Computed values

(10-10) B4 magnesium oxide surface, 14.3 Å thick layer | DFT-r2SCAN | E_vac − E_VBM 5.63 eV; vs lab value: MgO (Fm-3m): ionisation energy 9.1 eV (UPS)
Ga2TeSe (space group P6_3mc), freestanding sheet, 3 monolayers | PBE+D3(BJ) (remark: doubtful) | electron affinity (EA) 4.81 eV
CuPt-type Ga2AsSb, Sn atom occupying a Sb lattice site, 25% Sn doping | MS2 | DOS within ~0.4 eV of E_F 0.152 states/eV per atom
Mg3ZnIn2 intermetallic (space group Amm2) | DFT-r2SCAN | mean Zn–neighbor distance (12 nearest neighbors) 3.113 angstrom
hafnium silicate (HfSiO4) (space group Cmmm), (010) slab, 9.8 Å thick layer | DFT (LDA) | electron affinity (EA) 6.24 eV
BaSr2Zr3O9 (space group P-3m1) | rigid-ion Morse (force field) | B_0 181 GPa
CoSbO4 (space group Imma), (110) surface, 8.4 Å film | DFT-PBEsol | average nearest-neighbor distance 1.891 angstrom | slab thickness between the outermost nuclei 6.606 angstrom | separation of the closest pair of atoms 1.812 angstrom
silver (Ag) (space group R-3m), (0001) slab, 7.1 Å thick layer | DFT-r2SCAN | DOS within ~0.2 eV of E_F 0.284 states/eV per atom